DFT results

c-silicon, point defect Cd$_{\mathrm{Si}}$, charge -1, spin 1/2, about Cs symmetry, nucleus: Si with 4 Si at 2.36 Å, 3.72 Å from the atom with the most spin, mean of 2 alike
functional: PBEsol on HSE06 geometries
remark: sensitive to the k-mesh; the isotropic part lacks core polarization
isotropic ²⁹Si hyperfine coupling a: -18.2 MHz
axial ²⁹Si hyperfine coupling b (A∥ = a + 2b): -4.27 MHz

4H-silicon carbide, nearest-neighbor O$_{\mathrm{i}}$–O$_{\mathrm{i}}$ pair, 4H polytype, charge -1, spin 1/2, about C1 symmetry, nucleus: Si with 4 C at 1.86 to 1.90 Å, 1.86 Å from the atom with the most spin
functional: PBEsol on HSE06 geometries
remark: this charge is never the stable one; the isotropic part lacks core polarization
isotropic ²⁹Si hyperfine coupling a: 9.54 MHz
axial ²⁹Si hyperfine coupling b (A∥ = a + 2b): -1.73 MHz

α-quartz silica (P3$_2$21), nearest-neighbor Al$_{\mathrm{Si}}$–Al$_{\mathrm{Si}}$ pair, charge -1, spin 1/2, about C1 symmetry, nucleus: Si with 4 O at 1.58 to 1.62 Å, 3.47 Å from the atom with the most spin
functional: r2SCAN on HSE06 geometries
remark: the isotropic part lacks core polarization
isotropic ²⁹Si hyperfine coupling a: 1.24 MHz
axial ²⁹Si hyperfine coupling b (A∥ = a + 2b): -0.33 MHz

β-silicon nitride, nearest-neighbor P$_{\mathrm{Si}}$–C$_{\mathrm{N}}$ pair, charge -1, spin 1/2, on the N site with 3 Si at a mean 1.74 Å, about Cs symmetry, nucleus: Si with 4 N at 1.68 to 1.74 Å, 3.0 Å from the atom with the most spin, mean of 2 alike
functional: HSE06
remark: this charge is never the stable one; the isotropic part lacks core polarization
isotropic ²⁹Si hyperfine coupling a: -89.8 MHz
axial ²⁹Si hyperfine coupling b (A∥ = a + 2b): -6.40 MHz

Si2N2O (Cmc21), N on O's site next to a vacancy of O, charge +2, spin 1/2, about Cs symmetry, nucleus: Si with 1 O at 1.61 Å and 3 N at 1.70 to 1.75 Å, 4.18 Å from the atom with the most spin, mean of 2 alike
functional: DD-PBE0 on HSE06 geometries
remark: the isotropic part lacks core polarization
isotropic ²⁹Si hyperfine coupling a: -3.42 MHz
axial ²⁹Si hyperfine coupling b (A∥ = a + 2b): -0.60 MHz

zinc-blende Si$_{0.5}$Ge$_{0.5}$, point defect Si$_{\mathrm{i}}$, an ordered alloy, charge -1, spin 1/2, about C1 symmetry, nucleus: Si with 4 Si at 2.35 to 2.46 Å and 1 Ge at 2.53 Å, part of the defect, 2.53 Å from the atom with the most spin
functional: PBEsol on HSE06 geometries
remark: the state is in doubt; probably depends on the cell's size; the isotropic part lacks core polarization
isotropic ²⁹Si hyperfine coupling a: 10.5 MHz
axial ²⁹Si hyperfine coupling b (A∥ = a + 2b): 0.44 MHz